Calculated properties

With DFT (r2SCAN), we obtain for an O atom (bonded to 1 In, 1 Ga and 2 Zn; 3.09 Å from the defect) at interstitial H (charge -1; as H on metal; nearest metals Ga at 1.6 Å, Zn at 2.3 Å, Zn at 2.5 Å, In at 3.1 Å and Ga at 3.1 Å) in InGaZnO4 (amorphous, quench rate = 270 K/ps) (remark: such values missed their lab check; a learned potential made the glass; usually not the lowest form at this charge) a quadrupole coupling C_Q of ¹⁷O of 2.83 MHz and a field-gradient asymmetry η of 0.35.